DFT results

r2SCAN+rVV10 predicts that the etch step (*Si)(*SiH)2SiF + HF(g) → (*Si)(*SiH)SiF2 + *SiH2 (HF breaking the Si-Si chain bond) on Si(110) with a monolayer of H (one on each outermost Si atom) (lateral cell size: 1.25 nm²) (remark: its k-points omit Γ, so the gap may be too wide) has a slab HOMO energy vs. vacuum before the reaction step of -5.45 eV and a vacuum-aligned LUMO level of the starting slab of -3.37 eV.
r2SCAN predicts that Ta on Ir's site at the intrinsic stacking fault on (111) in Ir (Fm-3m) (remark: this method missed its lab check) has a change in fault energy per 1% of sites, estimated for a dilute random solid solution of -26.4 mJ/m².
r2SCAN predicts that antipolar o-ZrO2 (Pbca) (film constrained in plane to the (001) net of the polar phase, biaxially strained by -2%, in its own energetically favored orientation) (remark: not checked against measurements) has an energy referenced to the polar Pca21 film of -37.9 meV per formula unit.
ωB97M-V//ωB97X-D3(BJ) predicts that the gas-phase dissociative ionization e⁻ + Mo(NtBu)2(NMe2)2 → Mo(NtBu)2(NMe2)⁺ + NMe2 + 2 e⁻ (remark: not checked against measurements) has a minimum energy thermochemically required for the reaction at 0 K of 9.56 eV.